| Compound | System | Theory | Remark | Result |
|---|---|---|---|---|
| In-Ga-Zn oxide (amorphous, 10:1:1 metal atomic ratio) | In atom (bonded to 5 O; 3.50 Å from the defect) at interstitial H (charge -1; as H on metal; nearest metals In at 1.7 Å, In at 2.2 Å, Zn at 2.3 Å, Zn at 3.4 Å and In at 3.5 Å) | LAK on r2SCAN geometries | such values missed their lab check, which had only other elements; a learned potential made the glass; usually not the lowest form at this charge; includes a lasting rearrangement of the glass | ¹¹⁵In NMR quadrupolar coupling parameter C_Q -151 MHz |
| low-density a-InGaZnO₄ model with ρ = 4.75 g·cm⁻³ | In atom (bonded to 5 O; 2.65 Å from the defect) at interstitial H (charge +1; as a hydroxyl; nearest metals Zn at 2.5 Å, Ga at 2.6 Å, Zn at 2.6 Å, In at 2.6 Å and In at 2.8 Å) | HSE06 on r2SCAN geometries | such values missed their lab check, which had only other elements; a learned potential made the glass | ¹¹⁵In NMR quadrupolar coupling parameter C_Q 375 MHz |
| amorphous indium zinc oxide with an atomic In:Zn ratio of 5:1 | In atom (bonded to 6 O at 2.14 to 2.29 Å), melt-quench model no. 1, without defects | LAK on r2SCAN geometries | such values missed their lab check, which had only other elements; a learned potential made the glass | ¹¹⁵In NMR quadrupolar coupling parameter C_Q 208 MHz |
| amorphous In-Ga oxide (In:Ga = 1:1) | In atom (bonded to 5 O at 2.05 to 2.29 Å), defect-free, quenched sample 2 | DFT-r2SCAN | such values missed their lab check, which had only other elements; a learned potential made the glass; the sign means little, as η is near 1 | ¹¹⁵In NMR quadrupolar coupling parameter C_Q -255 MHz; electric field gradient asymmetry parameter 0.99 |
| In-Ga-Zn oxide (amorphous, 2:1:1 metal atomic ratio) | In atom (bonded to 4 O; to 5 O without the defect; 2.58 Å from the defect) at an O vacancy (charge 0; the missing O was bonded to 3 In and 1 Zn; nearest metals In at 1.8 Å, In at 2.0 Å, Zn at 2.1 Å, In at 2.6 Å and Ga at 3.3 Å) | DFT-r2SCAN | such values missed their lab check, which had only other elements; a learned potential made the glass | ¹¹⁵In NMR quadrupolar coupling parameter C_Q -202 MHz; electric field gradient asymmetry parameter 0.70 |
| amorphous indium zinc oxide with an atomic In:Zn ratio of 1:1 | In atom (bonded to 5 O; 2.60 Å from the defect) at interstitial H (charge +1; as a hydroxyl; nearest metals Zn at 2.3 Å, Zn at 2.5 Å, In at 2.6 Å, Zn at 2.9 Å and In at 2.9 Å) | LAK on r2SCAN geometries | such values missed their lab check, which had only other elements; a learned potential made the glass | ¹¹⁵In NMR quadrupolar coupling parameter C_Q -263 MHz |
| amorphous In2O3 | In atom (bonded to 5 O at 2.07 to 2.26 Å), defect-free, quenched sample 1 | LAK on r2SCAN geometries | such values missed their lab check, which had only other elements; a learned potential made the glass | ¹¹⁵In NMR quadrupolar coupling parameter C_Q 172 MHz |
| In-Ga-Zn oxide (amorphous, 1:1:4 metal atomic ratio) | In atom (with a share of the trapped electrons; neighbours O at 2.16, 2.24 and 2.33 Å; nearest metal Zn at 2.65 Å; 4.11 Å from the defect) at an O vacancy holding one H (charge -1; as H on metal; the missing O was bonded to 1 Ga and 3 Zn; nearest metals Ga at 1.7 Å, Zn at 2.0 Å, Zn at 2.5 Å, Zn at 2.6 Å and Zn at 3.3 Å) | LAK on r2SCAN geometries | such values missed their lab check, which had only other elements; a learned potential made the glass; it may ionize in a larger cell; metals trap two of the electrons, and in HSE06 such forms are almost never as stable as charge +1; includes a lasting rearrangement of the glass | ¹¹⁵In NMR quadrupolar coupling parameter C_Q -382 MHz; electric field gradient asymmetry parameter 0.13 |
| In-Ga-Zn oxide (amorphous, 3:1:1 metal atomic ratio) | In atom (bonded to 5 O; 3.74 Å from the defect) at an O vacancy holding one H (charge -1; as H on metal; the missing O was bonded to 2 In and 1 Zn; nearest metals Ga at 1.1 Å, Zn at 1.8 Å, Zn at 2.0 Å, In at 3.3 Å and Zn at 3.4 Å) | LAK on r2SCAN geometries | such values missed their lab check, which had only other elements; a learned potential made the glass; it may ionize in a larger cell; metals trap two of the electrons, and in HSE06 such forms are almost never as stable as charge +1 | ¹¹⁵In NMR quadrupolar coupling parameter C_Q 301 MHz |
| In-Ga-Zn oxide (amorphous, 2:1:2 metal atomic ratio) | In atom (bonded to 5 O and 1 H; to 6 O without the defect; 2.01 Å from the defect) at an O vacancy holding two H (charge +2; as one H on metal and a hydroxyl; the missing O was bonded to 2 In and 2 Zn; nearest metals In at 2.2 Å, In at 2.6 Å, Zn at 2.7 Å, Zn at 3.0 Å and In at 3.8 Å) | DFT-r2SCAN | such values missed their lab check, which had only other elements; a learned potential made the glass; the structure isn't a minimum in HSE06 | ¹¹⁵In NMR quadrupolar coupling parameter C_Q 198 MHz; electric field gradient asymmetry parameter 0.69 |
| amorphous In-Ga-Zn oxide (In:Ga:Zn = 1:2:1) | In atom (bonded to 5 O and 1 H; to 5 O without the defect; 1.84 Å from the defect) at an O vacancy holding one H (charge +1; as H on metal; the missing O was bonded to 1 In and 2 Ga; nearest metals Ga at 1.8 Å, In at 1.9 Å, Ga at 2.2 Å, Ga at 3.6 Å and Ga at 3.7 Å) | HSE06 on r2SCAN geometries | such values missed their lab check, which had only other elements; a learned potential made the glass; includes a lasting rearrangement of the glass | ¹¹⁵In NMR quadrupolar coupling parameter C_Q -214 MHz |
| In-Ga-Zn oxide (amorphous, 4:1:1 metal atomic ratio) | In atom (with a share of the trapped electrons; neighbours O at 2.13, 2.20, 2.21 and 2.40 Å; nearest metal Ga at 2.66 Å; 1.93 Å from the defect) at an O vacancy (charge 0; the missing O was bonded to 1 In and 2 Ga; nearest metals Ga at 1.4 Å, In at 1.9 Å, Ga at 2.0 Å, In at 3.5 Å and In at 3.6 Å) | HSE06 on r2SCAN geometries | such values missed their lab check, which had only other elements; a learned potential made the glass | ¹¹⁵In NMR quadrupolar coupling parameter C_Q -189 MHz; electric field gradient asymmetry parameter 0.65 |
| In-Ga-Zn oxide (amorphous, 2:2:1 metal atomic ratio) | In atom (bonded to 6 O; 3.20 Å from the defect) at interstitial H (charge +1; as a hydroxyl; nearest metals In at 2.6 Å, Ga at 2.6 Å, In at 2.7 Å, Ga at 2.7 Å and Ga at 3.0 Å) | DFT-r2SCAN | such values missed their lab check, which had only other elements; a learned potential made the glass | ¹¹⁵In NMR quadrupolar coupling parameter C_Q 115 MHz; electric field gradient asymmetry parameter 0.72 |
| amorphous In-Ga oxide (In:Ga = 2:1) | In atom (bonded to 6 O; to 7 O without the defect; 2.39 Å from the defect) at an O vacancy (charge +2; the missing O was bonded to 3 In and 1 Ga; nearest metals Ga at 2.1 Å, In at 2.4 Å, In at 2.6 Å, Ga at 3.2 Å and In at 3.3 Å) | HSE06 on r2SCAN geometries | such values missed their lab check, which had only other elements; a learned potential made the glass | ¹¹⁵In NMR quadrupolar coupling parameter C_Q 213 MHz |
| In-Ga-Zn oxide (amorphous, 1:3:2 metal atomic ratio) | In atom (bonded to 4 O and 1 H; to 5 O without the defect; 2.12 Å from the defect) at an O vacancy holding one H (charge +1; as H on metal; the missing O was bonded to 1 In, 1 Ga and 2 Zn; nearest metals Ga at 1.8 Å, Zn at 1.9 Å, In at 2.4 Å, Zn at 2.6 Å and Ga at 3.6 Å) | LAK on r2SCAN geometries | such values missed their lab check, which had only other elements; a learned potential made the glass | ¹¹⁵In NMR quadrupolar coupling parameter C_Q -217 MHz |
| In-Ga-Zn oxide (amorphous, 4:2:3 metal atomic ratio) | In atom (neighbours O at 2.14, 2.16, 2.16, 2.27 and 2.34 Å; H at 1.99 Å; nearest metal Ga at 3.12 Å; 1.99 Å from the defect) at an O vacancy holding one H (charge +1; as H on metal; the missing O was bonded to 3 In; nearest metals In at 2.1 Å, In at 2.2 Å, In at 2.4 Å, In at 3.1 Å and In at 3.2 Å) | HSE06 on r2SCAN geometries | such values missed their lab check, which had only other elements; a learned potential made the glass | ¹¹⁵In NMR quadrupolar coupling parameter C_Q 177 MHz; electric field gradient asymmetry parameter 0.82 |